DFT results

Q: What does MS-PBEl give for a P substitutional on O (P_O) (4-fold site) in monoclinic strontium gold oxide SrAuO2 in C2/m, No. 12 (1 in every 12 substituted)?
A: The total magnetic moment per cell is 1 Bohr magnetons and the largest atomic spin magnetic moment is 0.295 Bohr magnetons.

Task: estimate the DFT (PBEsol) result for a (100)-oriented surface of tetragonal intermetallic TaRh2Zn in I4/mmm, No. 139 (8.1 Å thick layer).
Answer: E_surf 2.6 J m⁻²

Task: estimate the hybrid DFT (HSE06) result for monoclinic sodium indium rhodium selenide Na2InRhSe4 in P2/m, No. 10.
Answer: mixing energy relative to NaRhSe2 and NaInSe2 in the R-3m structure 20.15 meV atom⁻¹

Q: What does r2SCAN+D3(BJ) give for an isolated sheet of monoclinic tantalum molybdenum selenide TaMoSe4 in Pm, No. 6 (1 ML)?
A: The cleavage energy is 0.5 J m⁻².

Task: estimate the rMS-RPBEl result for a neutral Hf vacancy defect (Vac_Hf) (site 3 of 3) in triclinic hafnium tantalum niobium carbide Hf3Ta3NbC7 in P1, No. 1 (28-atom simulation cell).
Answer: N(E) within ~0.4 eV of EF 0.228 states/eV per atom

Q: What does DFT (r2SCAN) give for orthorhombic intermetallic LaAgGa2In in F222, No. 22?
A: The volume per atom is 22 Å3/atom.

Q: What does DFT (r2SCAN) give for NaTiAlTaO6 in R3 (remark: doubtful)?
A: The effective mass of electrons is 2.31 m₀.

Task: estimate the DFT (r2SCAN) result for a (100)-oriented surface of tetragonal titanium copper hydride Ti2CuH2 in I4/mmm, No. 139 (4.7 Å thick layer).
Answer: N(E) within ~0.2 eV of EF 0.768 states/eV per atom

Q: What does vdW-DF give for a (100)-oriented surface of orthorhombic niobium iron germanide NbFeGe in Pnma, No. 62 (12.5 Å thick layer)?
A: The theoretical energy band gap is 0.0 eV.

Q: What does DFT (PBEsol) give for an Al substitutional on Pb (Al_Pb) in cubic Ra2PbTeO6 in Fm-3m, No. 225 (1 in every 4 substituted) (remark: doubtful)?
A: The ΔE_sub is -1.5 eV.

Task: estimate the PBEsol+DMFT result for tetragonal CaNiCN in P4/nmm, No. 129.
Answer: highest long-lived on-site d-electron moment in the paramagnetic (PM) phase 0.026 Bohr magnetons, largest unscreened (instantaneous) d-shell local moment 0.829 Bohr magnetons and ratio of the quasiparticle effective mass to the band mass 1.043

Q: What does HSE12s give for a sheet of TaMo3ReS10 in Cm (2 layers) (remark: doubtful)?
A: The E_vac − E_CBM is 4.8 eV.

Q: What does MS-B86bl give for a (100)-oriented surface of tetragonal intermetallic TiIrAl2 in I-4m2, No. 119 (11.7 Å thick layer)?
A: The N(E) within ~0.2 eV of EF is 0.510 states/eV per atom.

Q: What does hybrid DFT (HSE06) give for an isolated sheet of vanadium selenide V2Se3 (remark: doubtful: the k-points may have missed a band edge, or a crossing of bands)?
A: The theoretical highest occupied to lowest unoccupied eigenvalue gap is 0.070 eV.

Task: estimate the DFT (PBEsol) result for a (010)-oriented surface of monoclinic Cd2HgSe2Te in Cm, No. 8 (11.0 Å thick layer).
Answer: theoretical energy band gap 0.9 eV

Q: What does DFT (PBEsol) give for tetragonal Ir2Ni2Cu2AlGa5 in I4mm, No. 107?
A: The N(E) within ~0.4 eV of EF is 0.316 states/eV per atom and the mixing energy relative to IrNiCuAl3 and IrNiCuGa3 in the P4mm structure is 18.71 meV atom⁻¹.